An interstitial H atom in Al2BeS4 (Fd-3m) was studied in r2SCAN, against HSE06's band edges, where its depth of the hydrogen interstitial donor level below the conduction band edge equals 1.24 eV, its defect acceptor level above the valence band edge equals 1.92 eV and its energy separation between the deepest defect level and the nearest band edge equals 1.24 eV.

Sr2CuNiN2 (P21/m) was studied in DFT (r2SCAN), where its enthalpy of formation equals -0.6 eV per atom.

Cs2Li3InO4 (Ccce) was studied in DFT (r2SCAN), where its calculated direct gap Eg^dir equals 3.52 eV.

Within DFT (r2SCAN), Th2Ir2Pb (P4/mbm) is found to have a net magnetization of 0.0 μB/atom.